A neutral Nb interstitial in NbSi3C4 [P3m1] (32-atom cell, from the pure elements) was studied in DFT (PBE), where its E_form equals 4.50 eV.
The (100) face of MoWTa [Fmm2, no. 42] (thickness t = 6.4 Å) was studied in DFT (PBEsol), where its electronic density of states near the Fermi level (within about 0.2 eV) equals 1.329 states/eV per atom.
Within SevenNet-0 (machine-learned potential), the (001) face of Hf3C2N [Immm, no. 71] (thickness t = 4.8 Å) is found to have a surface energy per unit area of 3.49 J m⁻².
Within TPSS, a 2D slab of Sb4Se3Te3 is found to have a calculated largest Eg near the Fermi energy of 0.616 eV and a calculated E_gap (HOMO-LUMO) of 0.616 eV.